DFT results

Within r2SCAN, Ga2ZnMgCa4 (space group R-3m) is found to have an interband ε2 (3 eV) of 6.9 and an interband ε2 (5 eV) of 4.2. AlRu2Sc6 (space group Immm) was studied in r2SCAN, where its interband ε2 (3 eV) equals 13 and its interband ε2 (5 eV) equals 7.5. Ga4Fe3 (space group C2/m) was studied in r2SCAN, where its nearest neighbours (Fe–Ga) equals 2.44 Å and its nearest neighbours (Fe–Fe) equals 2.55 Å. Cu2BiF6 (space group P-1) was studied in r2SCAN+U, where its nearest neighbours (Cu–F) equals 1.92 Å and its nearest neighbours (Bi–F) equals 2.25 Å. Ti2Nb4Ge3C3 (space group C2/c) was studied in r2SCAN, where its field gradient Vzz (Ti) equals -0.37 ×10²¹ V/m², its field gradient's asymmetry (Ti) equals 0.20, its quadrupole coupling size (Ti) equals 2.19 MHz and its highest NQR line (Ti) equals 0.468 MHz. Within r2SCAN+rVV10, Am2KBr6 (space group P-31m) is found to have a magnetic moment of 1.44 μB/atom. Pd7GeP2 (space group I4/mmm) was studied in r2SCAN, where its plasma frequency equals 3.79 eV, its rms Fermi velocity equals 3.70 ×10⁵ m/s, its resistivity times mean free path equals 15.5 ×10⁻¹⁶ Ω m², its lowest plasma frequency equals 2.71 eV, its highest plasma frequency equals 4.23 eV and its resistivity times mean free path along best axis equals 12.4 ×10⁻¹⁶ Ω m². Within r2SCAN, SnCu4La2Ge3 (space group P-4m2) is found to have a plasma frequency of 4.38 eV, a rms Fermi velocity of 6.20 ×10⁵ m/s, a resistivity times mean free path of 16.9 ×10⁻¹⁶ Ω m², a lowest plasma frequency of 3.48 eV, a highest plasma frequency of 4.76 eV and a resistivity times mean free path along best axis of 14.3 ×10⁻¹⁶ Ω m².